First-principles data

TM predicts that rock-salt SnTe (Fm-3m) (+1% uniaxial strain along [111]) has a calculated band gap of 0.00 eV. In experiments on unstrained SnTe (NaCl type, Fm-3m), the band gap is 0.3 eV.
HSE06 hybrid DFT gives the barium palladium phosphide BaPdP₂ (Cmcm) a calculated band gap of 0.00 eV.
HSE06 hybrid DFT predicts that the barium cadmium fluoride Ba₂CdF₆ (I4/mmm) has a calculated band gap of 6.06 eV.
vdW-DF-C09 predicts that the cesium manganese antimonide CsMnSb (P4/nmm) has a calculated band gap of 0.65 eV.
TM predicts that the niobium cobalt gallium arsenide Nb₂Co₂GaAs (I4̄2d) has a calculated band gap of 0.78 eV.
DFT-LDA predicts that the hafnium iridium silicide Hf₂IrSi₂ (C2/m) (at a pressure of 4 GPa) has a calculated band gap of 0.00 eV.
DFT (PBEsol) gives the gadolinium zinc germanide GdZn₂Ge₂ (I4/mmm) a calculated band gap of 0.00 eV.
TM gives CoAgInSb (Pmn21) a calculated band gap of 0.00 eV.
B3LYP gives Sb7PS12 (Pm) a calculated band gap of 2.00 eV.
r2SCAN0 predicts that InAl3P4 (Amm2) (+2% biaxial strain in the (100) plane, other dimensions held) has a calculated band gap of 2.88 eV.
r2SCAN meta-GGA predicts that In4NP2As (Pm) (-2% biaxial strain in the (100) plane) has a calculated band gap of 0.00 eV.
DFT-LDA gives BiSeI (P2₁/m) ((100)-plane biaxial strain: -0.5%) a calculated band gap of 1.26 eV. In experiments on unstrained BiSeI (SbSI type, Pnma), the band gap is 1.32 eV.
HSE06 hybrid DFT predicts that B₂Al₃N₄P (I4̄m2) has a calculated band gap of 2.14 eV.
r2SCAN meta-GGA gives BaBi2In2O7 (R32) a calculated band gap of 3.30 eV.
r2SCAN meta-GGA predicts that the Ba-Mg-Zn compound Ba₄Mg₃Zn (P4/mmm) has a calculated band gap of 0.00 eV.
DFT (PBEsol) gives the niobium vanadium carbide NbV₅C₃ (P31m) a calculated band gap of 0.00 eV.